DFT results

1. otherwise H-terminated Si(001)-2×1, band of the bend of CH bonded to C and Si (the 3rd highest in wavenumber of 3 such; one mode per cell) at the reacting site after the step C2H2(g) → C2H2* (at the two atoms of one dimer (bare Si and bare Si)), cell area 2.4 nm²: PBEsol (remark: not checked against measurements; the product may have lower forms; rough, from few k-points) in-plane IR intensity per cell (x + y) 540 km/mol
2. gas-phase dissociative ionization e⁻ + ZrMeF2 → ZrMeF⁺ + F + 2 e⁻: B2GP-PLYP-D3(BJ)//ωB97X-D3(BJ) (remark: not checked against measurements) thermochemical threshold at 0 K 13.59 eV
3. SF6 over fluorinated β-Ga2O3(010) bearing F at 2.9 nm⁻² in terminal and 8.7 nm⁻² in bridging sites, molecular adsorption, coverage 0.73 nm⁻²: r2SCAN+rVV10 (remark: not checked against measurements; the surface is metastable, as it has a lower form) adsorption energy, negative when adsorption is favourable -0.47 eV
4. amorphous SiO2 with one OH group to six Si (modelled as Si36O75H6), reaction Si-O + HF → Si-F + H-O of one molecule with one Si-O bond, at one 1.64 Å bond picked for a low transition state, with the attacked Si bonded to 4 O, and the leaving O to 2 Si at an angle of 120° to the bond: PBE0-D3(BJ) on r2SCAN+rVV10 geometries (remark: barely checked against measurements; the glass is a bond-switching model; probably about 0.2 eV too low, to judge by coupled cluster on molecules; counted from a lower form of the glass) transition state energy ETS (referenced to the free gas and pristine glass) 0.63 eV
5. hydroxylated m-HfO2(-111) with 2.3 terminal and 2.3 bridging OH/nm², etch step *Hf + *OH + HF(g) → *Hf-F + H2O(g) (HF turning OH into H2O), 1.31 nm² surface cell: HSE06-D3(BJ)//r2SCAN+rVV10 (remark: not checked against measurements; a barrierless path may exist; a better way to the gas may need less; a higher saddle may lie on the way; a lower path may exist; the saddle covers only a later part of the step) overall barrier including desorption (largest rise from any state to a later one) 1.17 eV
6. amorphous SiN:H containing 20 at.% hydrogen (modeled as Si44N62H26), reaction Si-H + HF → Si-F + H2 of one molecule with one Si-H bond, at one 1.49 Å bond picked as typical, with the attacked Si bonded to 1 H and 3 N, and the leaving H to 1 Si, with the molecule beside it, before it reacts: r2SCAN+rVV10 (remark: the glass is a bond-switching model) r(Si_attacked–H_leaving) 1.49 Å, Si–F_mol distance at the attacked Si 4.15 Å, distance between the attacking molecule's fluorine and the transferring hydrogen 0.98 Å, leaving-H to transferred-H distance 4.70 Å
7. p(2×1)-O/Mo(110) (0.5 ML, threefold hollow), O atom (bonded to C, and to 3 Mo of the surface) of intact adsorbed hexafluoroacetylacetone (enol), areal coverage of 0.89 per square nanometer: r2SCAN ΔSCF on r2SCAN+rVV10 geometries (remark: not checked against measurements; at best metastable, as a reacted form is lower) core-level O 1s binding-energy shift (relative to O bonded to C in gaseous Hhfac, after adding the adsorbate-free surface's work function) -1.60 eV, initial-state part of the O 1s shift (relative to O bonded to C in gaseous Hhfac, after adding the adsorbate-free surface's work function) 1.25 eV, final-state (screening) part of the O 1s shift (relative to O bonded to C in gaseous Hhfac, after adding the adsorbate-free surface's work function) -2.85 eV
8. gas-phase dissociative electron attachment e⁻ + GeMe(OH) → GeMe⁻ + OH: ωB97M-V//ωB97X-D3(BJ) (remark: not checked against measurements) thermochemical threshold at 0 K 3.67 eV